According to ωB97X-D3(BJ), the product complex of the gas-phase reaction Hf(MeCp)2(CH3)2 + Si(OH)(CH3)(OSiH3)2 → Hf(OSi(CH3)(OSiH3)2)(MeCp)(CH3)2 + MeCpH (singlet; second reactant: a molecular model of a silanol beside a methyl; surface modeled: a low-k organosilicate; MeCpH: 1-methylcyclopentadiene) has a H-C distance (bond that the reaction forms) of 1.10 Å and a H-C Mayer bond order (bond that the reaction forms) of 0.90. According to r2SCAN molecular dynamics, the recoil ejection of H from the surface of Ge(100)-(2×1) with one SH and one H on each dimer, all SH on the same side of the dimer row (3.314 eV H recoil perpendicular to and away from the surface, site 0.89 Å below the outermost atom, 1 H–Ge surface bond, cell area 1.28 nm², 0 K, one run) has a magnetic moment within the H's atomic spheres (at 2.26 fs) of 0.00 μB, a magnetic moment within the H's atomic spheres (at 5.28 fs) of 0.00 μB, a magnetic moment within the H's atomic spheres (at 9.8 fs) of 0.33 μB and a magnetic moment within the H's atomic spheres (at 16.14 fs) of 0.36 μB. At the PBEsol on rescaled r2SCAN geometries level, a free-standing 1.78 nm thick (10-11) film of Ti (P6₃/mmc, #194) (16 atomic layers, Ti termination top and bottom, bulk-truncated d12 = 0.37 Å) (remark: not checked against measurements) shows an excess energy over the bulk crystal (0 K) of 0.251 eV/atom and an excess energy per nominal surface area (0 K) of 2.12 J/m². At the r2SCAN with HSE06 band edges level, Ag_Zr in ordered PbZr₀.₅Ti₀.₅O₃ (R3m, #160) shows a zero phonon line (electron capture at charge -2) of 2.64 eV, a relaxation energy (electron capture at charge -2) of 0.96 eV, a mean phonon energy (electron capture at charge -2) of 60 meV, a classical barrier to nonradiative capture (electron capture at charge -2) of 0.73 eV and an emission width at 300 K (electron capture at charge -2) of 0.62 eV. According to RPBE on r2SCAN geometries, the recoil ejection of SiF from the surface of α-cristobalite SiO2(101) with 4.9 F per nm² (kick 50° from the outward normal at a random open azimuth to the group SiF as a whole, which has 3 Si-O bonds to the surface and whose Si lies 1.45 Å below the highest atom, 1.63 nm² cell at 0 K) (remark: not checked against measurements) has a frozen-atom removal energy (to take neutral SiF far away with every atom frozen) of 14.74 eV. At the hybrid DFT (HSE06) level, S_O-V_O in m-HfO₂ (charge +1, spin 1/2, on the O site with 3 Hf at a mean 2.08 Å and the O site with 3 Hf at a mean 2.08 Å, about C1 symmetry, nucleus: Hf with 6 O at 2.04 to 2.22 Å, with the most spin) (remark: hardly checked against measurements for such a metal; the orbital term is left out, and may be large; the isotropic part lacks core polarization) shows a principal ¹⁷⁷Hf hyperfine value (smallest in size) of 74.9 MHz, a principal ¹⁷⁷Hf hyperfine value (middle in size) of 79.9 MHz and a principal ¹⁷⁷Hf hyperfine value (largest in size) of 110 MHz. At the harmonic transition-state theory on rev-vdW-DF2 level, the reaction Mo((CH3)3CN)2Cl2* → Mo(CH3C(CH2)(CH3)N)((CH3)3CN)Cl2* + H* on Mo(110) precovered with 9.1 NH per nm² (surface cell area 1.75 nm²) (remark: this method missed its lab check on clean surfaces' barriers; the layer has a lower arrangement that the search missed; the layer rearranges into a higher form than its reference, and a lower one may exist; may be too fast, as any rise to the separated fragments isn't counted) shows a log10 of the reaction probability per collision from the gas (300 °C, if the layer doesn't block it) of 0.0. At the DFT (r2SCAN) level, an O atom (bonded to 1 Ga and 2 Zn; 1.47 Å from the defect) at interstitial H (charge -1; as a hydroxyl; nearest metals Ga at 2.3 Å, Zn at 2.4 Å, Zn at 2.6 Å, Zn at 2.7 Å and Zn at 2.9 Å) in amorphous Ga-Zn oxide (Ga:Zn = 1:1) (remark: not checked against measurements; a learned potential made the glass; metals trap two of the electrons; without the cell's charged background, about 0.2 eV higher per unit of positive charge; with the core hole its sign may differ) shows an initial-state O 1s binding-energy shift (relative to its element's mean in the defect-free film) of -0.35 eV and an initial-state O 1s binding-energy shift (relative to the same atom without the defect) of -0.26 eV. According to LAK on r2SCAN geometries, an O atom (bonded to 3 In and 1 Zn; 3.81 Å from the defect) at an O vacancy holding one H (charge -1; as H on metal; the missing O was bonded to 3 In; nearest metals In at 1.9 Å, In at 2.0 Å, In at 2.7 Å, Zn at 3.0 Å and Zn at 3.1 Å) in a-InZnO (In:Zn = 2:1) (remark: such values missed their lab check; a learned potential made the glass; it may ionize in a larger cell; metals trap two of the electrons, and in HSE06 such forms are almost never as stable as charge +1) has a quadrupole coupling C_Q of ¹⁷O of 3.22 MHz. At the HISS level, Cr on Ti's site in anatase TiO2 (I41/amd) (net spin 1 μB at charge +1 and 2 μB at charge 0) (remark: such values missed their lab check) shows a vertical emission energy if radiative (electron capture at charge +1) of 1.70 eV and a vertical photoionization energy (electron release from charge 0) of 4.37 eV. According to DD-PBE0 on HSE06 geometries, Si_Ga-V_Ga in GaP (charge 0, spin 1, about Cs symmetry, nucleus: P with 1 Si at 2.23 Å and 2 Ga at 2.38 Å, 3.69 Å from the atom with the most spin) has a net spin on the atom (in its Voronoi cell) of 0.070 electrons. At the HSE06-D3(BJ)//r2SCAN+rVV10 level, a neutral Si atom on Ga's site in clean GaAs(110) under −3.0% biaxial strain (1.27 nm² surface cell) (remark: r2SCAN+rVV10 missed its lab check) shows a segregation energy from the sixth atomic layer to the top atomic layer (negative if favourable) of -0.90 eV and a segregation energy from the sixth atomic layer to the third atomic layer (negative if favourable) of -0.39 eV.